Computed values

Within r²SCAN, an O atom (bonded to 3 Ga; 3.76 Å from the defect) at interstitial H (charge -1; as a hydroxyl; nearest metals Ga at 2.4 Å, Ga at 2.7 Å, In at 2.7 Å, Ga at 2.9 Å and Ga at 3.6 Å) in amorphous In-Ga oxide (In:Ga = 1:5) (remark: such values missed their lab check; a learned potential made the glass; metals trap two of the electrons, and in HSE06 such forms are almost never as stable as charge +1; includes a lasting rearrangement of the glass) is found to have a ¹⁷O quadrupole coupling C_Q (eQV_zz/h) of 5.12 MHz and a quadrupolar asymmetry parameter η<sub>Q</sub> of 0.51. An O atom (bonded to 1 In and 2 Zn; 3.10 Å from the defect) at an O vacancy (charge 0; the missing O was bonded to 2 Ga and 1 Zn; nearest metals Zn at 1.6 Å, Ga at 1.6 Å, Ga at 1.6 Å, Ga at 3.1 Å and Ga at 3.3 Å) in amorphous In-Ga-Zn oxide (In:Ga:Zn = 1:2:1) was studied in LAK on r²SCAN geometries (remark: such values missed their lab check; a learned potential made the glass), where its ¹⁷O quadrupole coupling C_Q (eQV_zz/h) equals 5.29 MHz. An O atom (bonded to 2 In and 2 Zn; 2.79 Å from the defect) at an O vacancy (charge 0; the missing O was bonded to 2 In and 2 Zn; nearest metals In at 1.7 Å, In at 2.2 Å, Zn at 2.2 Å, Zn at 2.6 Å and In at 3.4 Å) in amorphous indium gallium zinc oxide with an atomic ratio of In:Ga:Zn = 4:2:3 was studied in HSE06 on r²SCAN geometries (remark: such values missed their lab check; a learned potential made the glass), where its ¹⁷O quadrupole coupling C_Q (eQV_zz/h) equals 3.34 MHz. An O atom (bonded to 1 In and 3 Zn at 1.92 to 2.28 Å) in amorphous indium gallium zinc oxide with an atomic ratio of In:Ga:Zn = 1:1:2 (defect-free quenched configuration #2) was studied in HSE06 on r²SCAN geometries (remark: such values missed their lab check; a learned potential made the glass), where its ¹⁷O quadrupole coupling C_Q (eQV_zz/h) equals -1.86 MHz. Within r²SCAN, an O atom (bonded to 2 In and 1 Zn at 1.92 to 2.06 Å) in amorphous In-Ga-Zn oxide (In:Ga:Zn = 2:1:3) (defect-free, quenched sample 1) (remark: such values missed their lab check; a learned potential made the glass) is found to have a ¹⁷O quadrupole coupling C_Q (eQV_zz/h) of 5.13 MHz and a quadrupolar asymmetry parameter η<sub>Q</sub> of 0.41. Within LAK on r²SCAN geometries, an O atom (bonded to 3 In; 1.60 Å from the defect) at an O vacancy holding two H (charge +2; as one H on metal and a hydroxyl; the missing O was bonded to 2 In and 1 Zn; nearest metals Zn at 1.9 Å, In at 2.0 Å, In at 2.3 Å, In at 3.2 Å and In at 3.4 Å) in amorphous In-Zn-O with In:Zn = 1:1 (remark: such values missed their lab check; a learned potential made the glass) is found to have a ¹⁷O quadrupole coupling C_Q (eQV_zz/h) of 3.76 MHz. Within LAK on r²SCAN geometries, an O atom (bonded to 4 In at 2.15 to 2.30 Å) in amorphous-phase In<sub>2</sub>O<sub>3</sub> (defect-free quenched configuration #1) (remark: such values missed their lab check; a learned potential made the glass) is found to have a ¹⁷O quadrupole coupling C_Q (eQV_zz/h) of 2.58 MHz. Within r²SCAN, an O atom (bonded to 1 In and 2 Ga; to 1 In, 2 Ga and 1 Zn without the defect; 2.75 Å from the defect) at an O vacancy holding one H (charge +1; as H on metal; the missing O was bonded to 1 In, 1 Ga and 1 Zn; nearest metals Zn at 1.9 Å, Ga at 2.0 Å, In at 2.2 Å, Ga at 2.6 Å and Ga at 2.9 Å) in amorphous-phase InGaZnO<sub>4</sub> (remark: such values missed their lab check; a learned potential made the glass) is found to have a ¹⁷O quadrupole coupling C_Q (eQV_zz/h) of 4.79 MHz and a quadrupolar asymmetry parameter η<sub>Q</sub> of 0.56. An O atom (neighbours In at 2.08 Å (which has 4 O), In at 2.20 Å (5 O), In at 2.22 Å (5 O), In at 2.23 Å (5 O); 2.3 Å from the defect) at an O vacancy (charge 0; the missing O was bonded to 3 In; nearest metals In at 1.7 Å, In at 1.9 Å, In at 2.3 Å, In at 3.1 Å and Ga at 3.3 Å) in amorphous In-Ga-Zn oxide (In:Ga:Zn = 2:1:1) was studied in LAK on r²SCAN geometries (remark: such values missed their lab check; a learned potential made the glass), where its ¹⁷O quadrupole coupling C_Q (eQV_zz/h) equals -2.12 MHz and its quadrupolar asymmetry parameter η<sub>Q</sub> equals 0.15. An O atom (bonded to 4 In at 2.10 to 2.26 Å) in amorphous In-Zn-O with In:Zn = 5:1 (defect-free quenched configuration #2) was studied in HSE06 on r²SCAN geometries (remark: such values missed their lab check; a learned potential made the glass; the sign means little, as η is near 1), where its ¹⁷O quadrupole coupling C_Q (eQV_zz/h) equals 2.20 MHz. An O atom (bonded to 2 In and 1 Ga at 1.88 to 2.18 Å) in amorphous indium gallium zinc oxide with an atomic ratio of In:Ga:Zn = 2:2:1 (defect-free quenched configuration #1) was studied in LAK on r²SCAN geometries (remark: such values missed their lab check; a learned potential made the glass), where its ¹⁷O quadrupole coupling C_Q (eQV_zz/h) equals 4.61 MHz. An O atom (bonded to 1 In and 3 Zn at 1.96 to 2.10 Å) in amorphous In-Ga-Zn oxide (In:Ga:Zn = 5:1:6) (defect-free, quenched sample 1) was studied in LAK on r²SCAN geometries (remark: such values missed their lab check; a learned potential made the glass), where its ¹⁷O quadrupole coupling C_Q (eQV_zz/h) equals 3.95 MHz.